compound  symmetry  case  functional  remark  result
amorphous 1:2:1 indium-gallium-zinc oxide  -  O atom (neighbours Ga at 1.86 Å (which has 5 O), Zn at 1.91 Å (4 O), In at 2.06 Å (5 O); 2.53 Å from the defect) at an O vacancy (charge +2; the missing O was bonded to 1 In and 2 Ga; nearest metals In at 1.8 Å, Ga at 1.9 Å, Ga at 2.2 Å, Ga at 3.5 Å and Zn at 3.7 Å)  HSE06 on r²SCAN geometries  such values missed their lab check; a learned potential made the glass; includes a lasting rearrangement of the glass  ¹⁷O C_Q 5.61 MHz; asymmetry parameter η of the electric field gradient tensor 0.51
a-Al2O3 slab with 7.2 surface OH per nm²  -  reaction OH* + Hacac → acac* + H2O (Hacac = acetylacetone (enol)), 1.11 nm² cell  ωB97M-V//r²SCAN+rVV10  not checked against measurements; one patch of a glass that a learned potential made; the slab has a lower form  reaction energy from the separated reactants to the separated products, with the surface annealed -0.52 eV
beta-silicon nitride  P63/m, #176  nearest-neighbor Al_Si–H_i pair, charge 0, C1 symmetry, local vibrational mode: the 3rd highest of 5, a bend or wag of H across its bond to N  HSE06 at r²SCAN's lattice  -  mode frequency (harmonic) 1243 cm⁻¹
monoclinic hafnium oxide  -  F_O, threefold O site, charge -1, no free-carrier scattering, 1e20 defects/cm³, averaged over directions  HSE06 (partly with r²SCAN force constants) + T-matrix and Boltzmann transport  the same calculation in r2SCAN missed its lab check on dopants that give free carriers; the defect's scattering is probably a little low; the change in the bonds probably reaches beyond the atoms calculated; the host's anharmonic force constants fit less well than usual  lattice thermal conductivity κL at 300 K including only the force-constant perturbation of the defect 11.5 W m⁻¹ K⁻¹
NH3 + I → NH2 + HI reaction with all species adsorbed on Ni(111)  -  -  optB88-vdW//rev-vdW-DF2  not checked against measurements  energy of reaction with all species adsorbed separately 2.03 eV
Nb(CH3O)2/NbSi2(10-12) (Si-terminated)  -  -  rev-vdW-DF2  -  Bader net charge Q_ads 0.10 e; work function shift on adsorption at 1 adsorbate per 1.53 nm² -0.70 eV; maximum harmonic vibrational wavenumber of the adsorbate 3037 cm⁻¹
Al-doped m-Hf0.5Zr0.5O2 (P21/c), 6.25 cat% Al, with 1.56% compensating O vacancies  -  clamped to the polar phase's (111) plane at +2% biaxial strain, in its own lowest orientation, one quasi-random Hf15Zr15Al2O63 cell  HSE06 on r²SCAN+rVV10 geometries  not checked against measurements  HOMO energy relative to the polar Pca2_1 film, anion-aligned -0.10 eV; CBM relative to the polar Pca21 film's CBM, anion-aligned 0.25 eV
NiCl2(10-14)  -  reaction Ni* + 2 Cl* + 2 PMe3(g) → Ni vacancy + NiCl2(PMe3)2(g) at a top Ni atom (originally bonded to 5 Cl), 1.44 nm² cell  HSE06-D3(BJ)//r²SCAN+rVV10  not checked against measurements; another spin state is close in energy  net reaction energy per atom removed 0.28 eV
an isolated pair of neutral Xe and Tl atoms  -  lowest electronic state found, relative to the separate atoms  scalar-relativistic ωB97M-V  not checked against measurements; lacks spin-orbit coupling, which matters here  V(r = 3.25 Å) 0.054 eV; V(r = 3.5 Å) -0.028 eV
a 4-atom W cluster on bare Si(100), with buckled dimers (p(2×2))  -  -  r²SCAN+rVV10  this method missed its lab check; reactions weren't searched for, so a lower one may exist  energy of the surface-bond-breaking configuration relative to the lowest-energy intact configuration -0.37 eV
zinc blende boron phosphide  -  As_i, charge -1, no free-carrier scattering, 1e20 defects/cm³  PBEsol (partly with r²SCAN force constants) + T-matrix and Boltzmann transport  the same calculation in r2SCAN missed its lab check on dopants that give free carriers; from a small supercell, whose images affect the defect strongly  mean inverse phonon lifetime at 1.5 THz from defect-induced force-constant changes alone 0.15 ns⁻¹; mean inverse phonon lifetime at 2 THz from defect-induced force-constant changes alone 0.49 ns⁻¹; mean inverse phonon lifetime at 3 THz from defect-induced force-constant changes alone 3.0 ns⁻¹; mean inverse phonon lifetime at 4 THz from defect-induced force-constant changes alone 14 ns⁻¹; mean inverse phonon lifetime at 6 THz from defect-induced force-constant changes alone 140 ns⁻¹; mean inverse phonon lifetime at 8 THz from defect-induced force-constant changes alone 130 ns⁻¹
SiCl3* → SiCl2* + Cl* on Co/Si-terminated CoSi(100)  -  -  harmonic transition-state theory on optB88-vdW//rev-vdW-DF2  the same calculation in rev-vdW-DF2 missed its lab check on barriers  log₁₀ of the forward rate constant kf (s⁻¹) at 200 °C 11.1; log₁₀ of the forward rate constant kf (s⁻¹) at 300 °C 11.5; log₁₀ of the forward rate constant kf (s⁻¹) at 400 °C 11.9; log₁₀(k_−1/s⁻¹), reverse step, per site with θ = 1 for each reacting adsorbate, T = 300 °C 13.1